L10 AuAg [P4/mmm], (110) surface, 8.2 Å film / GGA-PBEsol / density of electronic states g(E) within roughly 0.2 eV on either side of the Fermi level 0.281 states/eV per atom
Janus SnSSe, freestanding sheet, 1 ML / PBE+D3(BJ) / mean nearest-neighbor separation 2.638 Å / thickness d from the bottommost to the topmost atom 3.082 Å / unit-cell edge length a 3.739 Å
In₃AlGaN₂Sb₃ [Cm, #8] / GGA-PBE / unit-cell edge length a 21.19 Å / b-axis length 4.003 Å / c 5.854 Å / theoretical density 5.802 g cm⁻³ / mean nearest-neighbor separation 2.282 Å / ∠(a, c) of the conventional cell 105.8 degrees
ThSi2-type barium digermanide(110) surface [I4₁/amd, #141], film thickness 8.4 Å / GGA-PBEsol / mean nearest-neighbor separation 2.745 Å / film thickness t from the outermost nuclear positions 6.688 Å / separation of the closest pair of atoms 2.413 Å
FeNi3ZnAl3 [P4mm] / GGA-PBE / lowest zone-centre optic mode frequency (negative when imaginary) 114.1 cm^-1
K6MnO4 [P63mc], Fe substituting for Mn, 1 in 4 / GGA-PBEsol / energy of substitution 0.4 eV
zinc-blende GaP [F-43m], (110) surface, 21.1 Å film / r2SCAN meta-GGA / computed smallest direct gap 1.989 eV; vs experiment: bulk GaP (zincblende, F-43m): smallest direct gap = 2.78 eV (300 K, at zone centre)
hcp cadmium / PBE+D3 / density of electronic states g(E) within roughly 0.4 eV on either side of the Fermi level 0.247 states/eV per atom
cobalt tetraboride (CoB₄) [Pnnm, #58] / SevenNet-0 (machine-learned potential) / lowest zone-centre optic mode frequency (negative when imaginary) 92.53 cm^-1
Hf₂SnS₆ [C2/m, #12] / optB88-vdW / lowest zone-centre optic mode frequency (negative when imaginary) 56.21 cm^-1
CoNi₂Si₆ [Immm, #71], Fe_Co center, site fraction 1/4 / r2SCAN meta-GGA / unit-cell edge length a 3.776 Å / b-axis length 5.336 Å / c 11.34 Å / avg. dopant–NN distance (8 neighbors) 2.291 Å / relative change in mean atomic volume 0.070 %
CsRbSnCl₆ [F-43m, #216] / GGA-PBEsol / bulk modulus K 12 GPa
boron nitride (BN) [P-6m2, #187], freestanding sheet, thickness of 3 layers / DFT-LDA / electron affinity χ 1.8 eV; vs experiment: BN (cubic, F-43m): electron affinity = -0.3 eV
Ge₂SiP₃ [Cm, #8], freestanding sheet, thickness of 2 layers / DFT-LDA / ionisation energy 5.1 eV
MnFe2Co6Si3 [I4/mmm], neutral Fe-on-Si antisite (site 1 of 2), 24-atom cell / GGA-PBE (remark: doubtful) / density of electronic states g(E) within roughly 0.4 eV on either side of the Fermi level 0.557 states/eV per atom / near-EF spin polarization -20.50 %
ZrTi₂N₃(10-10) surface [P-3m1, #164], film thickness 8.0 Å / GGA-PBE / density of electronic states g(E) within roughly 0.2 eV on either side of the Fermi level 0.551 states/eV per atom